DFT results

| formula | symmetry | case | theory | ionization potential (IP) [eV] |
|---|---|---|---|---|
| rhombohedral HgMgSeTe | R3m, No. 160 | (11-20) surface plane, t_film = 13.5 Å | PBE+D3(BJ) | 5.15 |